γ-TiCu in P4/nmm, No. 129 by RPBE → lattice constant a 3.154 Å, lattice constant c 5.984 Å; vs experimental value: a = 3.12, c = 5.9 Å (γ, B11)
gas-phase reaction Li(C5Me5) → Li + C5Me5 by CCSD(T)//PBE0-D3(BJ) (remark: not checked against measurements) → bond dissociation enthalpy at 298 K 311.2 kJ/mol
α-cristobalite SiO2(101), θ(F) = 4.9 nm⁻², top Si atom (originally bonded to 3 O and 1 F) carrying 1 hfac (the surface has 1 F fewer), 1.63 nm² surface cell by r2SCAN+rVV10 → Bader charge of the Si atom 3.37 e, total Bader charge of the ligands -0.85 e, outward displacement of the Si atom 0.02 Å, length of the Si atom's shortest bond to the surface 1.60 Å, number of the Si atom's remaining bonds to the surface 3
Nb in Im-3m by RPBE on rescaled r2SCAN geometries (remark: not checked against measurements) → bulk ballistic conductance per area at 300 K (along [1-21]) 1.85 ×10¹⁵ S/m²
anatase-phase TiO2 with 2 Gd substituted for Ti and 1 O atom removed in a cell of 12 formula units, lowest-energy config. found, stress = 0, SG P1, ideal anatase axes, a ≤ b, single domain, const. strain, T = 0 K by GGA-PBEsol (remark: the same calculation in r2SCAN+rVV10 missed its lab check; the anatase cell is partly reconstructed; the cell is polar, so this may be a frozen ferroelectric's response) → permittivity between fields of ±1 MV/cm (along b) 33.7, polarization induced by 1 MV/cm (along b, in the stiffer sense) 2.85 μC/cm², energy density stored at 1 MV/cm (along b, in the stiffer sense) 1.41 J/cm³, polarization induced by 1 MV/cm (along b, in the softer sense) 2.95 μC/cm², energy density stored at 1 MV/cm (along b, in the softer sense) 1.48 J/cm³
4H-silicon carbide, Fe in an interstitial position, 4H polytype, charge -1, spin 1/2, about C1 symmetry, nucleus: Si with 4 C at 1.78 to 1.90 Å, 3.8 Å from the atom with the most spin by DD-PBE0 on HSE06 geometries (remark: the isotropic part lacks core polarization) → isotropic ²⁹Si hyperfine coupling a -24.7 MHz, axial ²⁹Si hyperfine coupling b (A∥ = a + 2b) -1.76 MHz
Zr–Re pair (neutral atoms, isolated), vs. E_cm, classical scattering on the repulsive part of V(r), lowest state found by scalar-relativistic PBE0 (remark: not checked against measurements) → momentum-transfer cross section (at 100 eV) 4.70 Å², momentum-transfer cross section (at 300 eV) 3.20 Å², momentum-transfer cross section (at 1000 eV) 1.90 Å², momentum-transfer cross section (at 3000 eV) 1.06 Å²
thermal Ru ALD on Ru(0001) using CpRu(CO)2Me and O3, doses: 10 Pa for 2 s then 100 Pa for 10 s, with 5 s purges by a mean-field microkinetic model on RPBE//rev-vdW-DF2 (worse than guessing on published processes) (remark: this model missed its lab check; the model has no sink for the precursor's carbon, so any that stays limits growth; self-limited growth) → net Ru growth per cycle (300 °C) 1.1 atoms/nm²
CoSi (cobalt monosilicide) in P2_13, No. 198, substrate-free layer, 0.51 nm thick, parallel to the (111) plane, 8-atomic-layer slab, asymmetrically terminated, top ending in Co and truncated 0.71 Å above the next Si layer, 300 K, J ∥ [1-21] by PBEsol on rescaled r2SCAN geometries (remark: not checked against measurements; a lower magnetic state may have been missed; functionals differ widely on its moments) → ballistic conductance per width (Fermi level shifted by -0.2 eV) 1.81 G₀/nm, ballistic conductance per width (Fermi level shifted by -0.1 eV) 2.22 G₀/nm, ballistic conductance per width (Fermi level shifted by +0.1 eV) 2.42 G₀/nm, ballistic conductance per width (Fermi level shifted by +0.2 eV) 2.16 G₀/nm
neutral Ge atom interacting with a second neutral Ge atom in vacuum, collision: head-on, energy: CM frame, electronic state: lowest found by scalar-relativistic LDA (remark: not checked against measurements) → distance of closest approach (at 1 eV) 1.665 Å, distance of closest approach (at 3 eV) 1.593 Å, distance of closest approach (at 10 eV) 1.443 Å, distance of closest approach (at 30 eV) 1.243 Å, distance of closest approach (at 100 eV) 1.000 Å, distance of closest approach (at 300 eV) 0.796 Å
hexagonal SiC (4H, P6₃mc) containing 3.8×10²⁰ B atoms/cm³ in place of 0.781% of the Si atoms, ordered array of neutral impurities on hexagonal (h) sites, 4 nearest-neighbor C, pure host's r2SCAN lattice, local symmetry 3m, spin-orbit coupling neglected by TASK on r2SCAN geometries (remark: the same calculation in HSE06 missed its lab check; another form is close in energy, and other methods may prefer it) → calculated change in the band gap on doping (between the host-like band edges) -0.059 eV
Y–La pair (neutral atoms, isolated), lowest electronic state found, relative to the separated-atom limit by scalar-relativistic CCSD(T) (remark: not checked against measurements) → interaction energy (1.5 Å apart) 39.99 eV, interaction energy (1.6 Å apart) 27.03 eV, interaction energy (1.8 Å apart) 11.87 eV, interaction energy (2 Å apart) 4.107 eV, interaction energy (2.2 Å apart) 0.524 eV, interaction energy (2.4 Å apart) -0.900 eV
polar Pca2₁ ZrO2 containing Ca on 3.12% of cation sites together with compensating O-site vacancies on 1.56% of O sites, (001) film, +3% biaxial strain, one Zr31CaO63 SQS, lowest-barrier unconstrained switching path found, 32 f.u. by HSE06 on r2SCAN+rVV10 geometries (remark: not checked against measurements; the path passes a structure below both polar states; its saddle is one of uniform reversal) → switching barrier 1.0 meV per formula unit
interstitial Cu in amorphous Al3O3N, ensemble mean over amorphous models, lowest-energy site in each by r²SCAN (remark: not checked against measurements; a learned potential made the glass; charge or spin leaves the guest in some cells) → transition level above valence band (+2/+1) 0.69 eV
GaN (gallium nitride), F incorporated on the N sublattice next to F in an interstitial position, lowest-energy configuration for each charge state by HSE (remark: not checked against measurements) → change in formation energy at a hydrostatic volume change of -1.5% (charge +1, Fermi level at the valence band top) 247 meV, change in formation energy at a hydrostatic volume change of +1.5% (charge +1, Fermi level at the valence band top) -242 meV, change in formation energy at +2% biaxial strain in the (001) plane (charge +1, Fermi level at the valence band top) -483 meV, change in formation energy at -1% strain under uniaxial stress along [100] in the most favourable orientation (charge +1, Fermi level at the valence band top) 115 meV, change in formation energy at +1% strain under uniaxial stress along [100] in the most favourable orientation (charge +1, Fermi level at the valence band top) -105 meV
Cl-atom loss on electron ionization of gaseous BFCl (products: BF⁺ + Cl + 2 e⁻) by ωB97M-V//ωB97X-D3(BJ) (remark: not checked against measurements) → thermochemical threshold energy at 0 K 13.84 eV
ligand-exchange pathway from WOF4 + Zn(C2H5)2 to WO(C2H5)F3 + Zn(C2H5)F in the gas phase by PBE0-D3(BJ)//ωB97X-D3(BJ) (ωB97X-V for some structures) (remark: not checked against measurements) → activation enthalpy at 298 K (from separated reactants, singlet path) 19.5 kJ/mol
Si in place of one Mo atom 0.7 Å below the Mo(111) surface by BEEF-vdW on rescaled rev-vdW-DF2 geometries (remark: the same calculation in rev-vdW-DF2 missed its lab check on pure metals) → substitution energy (Si taken from solid Si, Mo returned to solid Mo) -1.16 eV, segregation energy (from the like site 5.2 Å deep, negative if this site is favored) -1.06 eV
gas-phase dissociation RhCp(CO)(CNMe)⁺ → Rh(CO)(CNMe) + Cp⁺, CNMe: methyl isocyanide by ωB97M-V//ωB97X-D3(BJ) (remark: not checked against measurements) → dissociation energy at 0 K 5.27 eV
(Sr, Sn)-codoped w-AlN with Sr on 4.17% and Sn on 4.17% of cation sites, no applied stress, one quasirandom Al44Sr2Sn2N48 supercell, lowest-energy route found for polarity inversion of 48 f.u., path unconstrained by r2SCAN+rVV10 (remark: not checked against measurements) → switching barrier 83.9 meV per formula unit
amorphous InGaZnO_x (In/Ga/Zn molar ratio 1/1/4), O atom (neighbours Ga at 1.90 Å (which has 4 O), Zn at 1.94 Å (4 O), Zn at 1.98 Å (3 O), Zn at 2.06 Å (4 O); 3.45 Å from the defect) at an O vacancy (charge 0; the missing O was bonded to 4 Zn; nearest metals Zn at 1.5 Å, Zn at 1.8 Å, Zn at 1.9 Å, Zn at 2.8 Å and Zn at 3.3 Å), broadened by 1 eV, energy scale aligned to the experimental peak of ZnO by r2SCAN with half a core hole (remark: such values missed their lab check; a learned potential made the glass) → onset of the O K-edge absorption (where the cross-section reaches 0.25 Mb) 532.27 eV, centroid of the O K-edge absorption (over 528 to 548 eV) 539.01 eV, peak energy of the O K-edge absorption (the only peak) 537.5 eV
sapphire (alumina), C incorporated on the Al sublattice next to C incorporated on the O sublattice, q = -3 by r²SCAN (remark: such values missed their lab check, which had only other elements) → initial-state Al 2p binding-energy shift from the perfect crystal (one atom 3.4 Å from the defect's centre) -1.36 eV
Si dangling bond back-bonded to two N and one O near the Si2N2O/Si(001) interface, 3.4 Å into the amorphous Si2N2O from interface 2, total charge 0, reaction: Si-H + H2O → Si-OH + H2 by HISS + transition-state theory with a kT/h prefactor (remark: one path at one site in one model; not checked against measurements) → log10 of the zero-point-corrected forward rate per second (at 125 °C) -11.1, log10 of the zero-point-corrected forward rate per second (at 400 °C) -1.1, log10 of the zero-point-corrected reverse rate per second (at 125 °C) -19.9, log10 of the zero-point-corrected reverse rate per second (at 400 °C) -6.2
Sc-doped wurtzite AlN (50% of cations replaced), dopants in full columns along [0001], no external stress, supercell composition Al24Sc24N48 by HSE → longitudinal sound speed along c at open circuit 8.03 km/s
Si(110) surface with its remaining dangling bonds terminated by H, reaction SiHCl3(g) → SiHCl2* + Cl* (dissociative adsorption) at two bonded surface atoms (bare Si and bare Si), 1.25 nm² surface cell by r2SCAN+rVV10 (remark: not checked against measurements) → adsorption energy before reaction (negative if bound) -0.37 eV, reaction energy (from the separated reactants to the product) -2.38 eV
amorphous InGaZnO_x (In/Ga/Zn molar ratio 4/2/3), Ga atom (bonded to 4 O; 3.95 Å from the defect) at an O vacancy (charge +2; the missing O was bonded to 2 In and 2 Zn; nearest metals Zn at 2.3 Å, In at 2.5 Å, Zn at 2.6 Å, In at 3.1 Å and In at 3.3 Å) by LAK on r2SCAN geometries (remark: such values missed their lab check; a learned potential made the glass) → quadrupole coupling C_Q of ⁷¹Ga 18.5 MHz
zero-bias junction of w-Al0.75Y0.25N(0001) with N-terminated NbN(111) on both sides, 8-cation-plane alloy slab with ordered zigzag chains of the minor cation, NbN in the NaCl structure epitaxially strained to the slab, atomically abrupt contacts, no domain walls by r2SCAN+rVV10 (remark: the same calculation in HSE06 missed its lab check; the electrode is strained by up to 7.4%; an electrode reconstructed) → electron barrier (interface that the polarization points away from) 2.18 eV, electron barrier (interface that the polarization points toward) 1.90 eV, hole barrier (interface that the polarization points away from) 1.15 eV, hole barrier (interface that the polarization points toward) 1.43 eV
NH3 adsorbed on Si-terminated MnP-type RhSi(011) (axes b < a < c) by detailed balance with unit sticking on optB88-vdW//rev-vdW-DF2 (remark: the same calculation in rev-vdW-DF2 missed its lab check on binding energies) → log10 of the desorption rate constant in s⁻¹ (200 °C) 4.4, log10 of the desorption rate constant in s⁻¹ (300 °C) 6.3, log10 of the desorption rate constant in s⁻¹ (400 °C) 7.6
InGaZnO4 in P2/m, Hf on In's site next to a vacancy of O, with its cations ordered, on the In site with 6 O neighbours at a mean 2.19 Å and the O site with 1 Ga + 3 In neighbours at a mean 2.15 Å, net spin 0 μB at charge +3 and 1 μB at charge +2 by HISS (remark: one charge is never the lowest (negative U); the pair isn't bound at some charges; from an extrapolated curve; such barriers missed their lab check, and real ones can be far lower) → classical capture barrier from the configuration-coordinate curves (electron capture at charge +3) 0.05 eV, Marcus capture barrier (electron capture at charge +3) 0.06 eV, Marcus capture barrier (hole capture at charge +2) 1.16 eV
(11-25)[1-100] symmetric tilt grain boundary of hcp Hf by r²SCAN (remark: this method missed its lab check; a lower structure may exist; may depend on the cell's size) → grain boundary energy 0.902 J/m², excess volume per area 0.15 Å
bcc vanadium by r²SCAN (remark: not checked against measurements) → ballistic conductance per area (across the (001) plane) 2.19 ×10¹⁵ S/m², ballistic conductance per area (across the (110) plane) 2.10 ×10¹⁵ S/m², ballistic conductance per area (across the (111) plane) 2.10 ×10¹⁵ S/m², ballistic conductance per area (mean over all planes) 2.13 ×10¹⁵ S/m²
the reaction CCHCHCHCHC* → CCHCHCHCC* + H* on Ir(111) precovered with 5.8 O per nm², 1.03 nm² cell by harmonic transition-state theory on optB88-vdW//rev-vdW-DF2 (remark: the same calculation in rev-vdW-DF2 missed its lab check on clean surfaces' barriers; the barrier may be too high, as the path starts above the reactants' lowest state) → log10 of the forward rate constant in s⁻¹ (200 °C) -5.8, log10 of the forward rate constant in s⁻¹ (300 °C) -2.5, log10 of the forward rate constant in s⁻¹ (400 °C) -0.2, log10 of the backward rate constant in s⁻¹ (300 °C, per site at unit coverages) 1.2